{"compound": "AlBNP", "space_group": "#187", "method": "DFT-LDA", "mean atomic volume [Å3/atom]": 14.0}
{"compound": "GeBi₂Te₄", "system": "two-dimensional crystal, at the lattice parameters of MnBi₂Te₄", "method": "vdW-DF", "IP [eV]": 5.10}
{"compound": "GeSi₃C₃Sn", "space_group": "#156", "method": "PET-OMAD-S (machine-learned potential)", "isotropic shear modulus μ (Hill approximation) [GPa]": 66.62, "Young's modulus (Voigt–Reuss–Hill average) [GPa]": 172.2, "C11 [GPa]": 223.5, "C12 [GPa]": 84.49, "C13 [GPa]": 85.24, "C33 [GPa]": 299.6}
{"compound": "hexagonal indium(III) nitride", "method": "HSE06+D3(BJ)-ATM", "computed VBM–CBM gap [eV]": 0.55, "experiment": "band gap = 0.7 eV (approximate)"}